Simulation summary

* Hf3TiAl2C2 (P3m1), W substituting for Ti, 1 in 4: PET-MAD-S 1.6 (machine-learned potential) energy of substitution 1.01 eV
* Ga2PAs (P3m1), neutral Ga vacancy (next to 1 As and 3 P), 36-atom cell: DFT (PBE) avg. 1NN radial relaxation around the defect (+ outward, − inward) -0.111 angstrom, max. displacement of host atoms 0.353 angstrom
* H2Al2SO3, neutral missing O atom (VO) (site 3 of 3) in a sheet, 32-atom cell: DFT (PBEsol) (remark: doubtful) ionization potential (IP) 2.98 eV
* 3R-calcium disilicide (R-3m, #166), neutral missing Ca atom (VCa), 48-atom cell, Si-rich: r2SCAN meta-GGA formation energy E_f 1.23 eV
* cubic TiRuTe(110) (F-43m, #216), 10.7 Å film: DFT (PBEsol) E_vac − E_CBM 3.84 eV
* cubic cadmium telluride(110), 11.7 Å film: DFT (PBE) nearest-neighbor distance averaged over all atoms 2.815 angstrom, slab thickness between the outermost nuclei 9.736 angstrom, minimum distance between any two atoms 2.792 angstrom
* rhombohedral Ge2BiSbTe5 (R3m, #160), Hf-on-Bi substitution (HfBi), 1 in 4: r2SCAN+rVV10 unit-cell edge length a 4.227 angstrom, length of lattice vector c 53.92 angstrom, average distance from the dopant site to its 6 nearest neighbors 2.915 angstrom, volume change per atom -0.573 %
* germanium-III, neutral monovacancy (VGe) (site 2 of 2), 24-atom cell, from the pure elements: DFT (PBEsol) (remark: doubtful: it includes the strain energy of another functional's geometry) formation energy E_f 1.97 eV
* tetragonal zirconium silicon telluride (ZrSiTe) (P4/nmm, #129), (100) face, 9.2 Å film: HSE06 hybrid DFT theoretical E_gap 0.00 eV
* WMoSe4 (P-6m2), neutral O interstitial, 24-atom cell, from the pure elements: DFT (PBE) (remark: doubtful: it includes the strain energy of another functional's geometry) formation energy E_f 1.37 eV
* alpha-zirconium, substitutional Nb (NbZr), 1 in 36: DFT-LDA electronic density of states near the Fermi level (within about 0.4 eV) 1.124 states/eV per atom
* wurtzite magnesium telluride(10-10), 7.9 Å film: r2SCAN meta-GGA E_vac − E_CBM 3.06 eV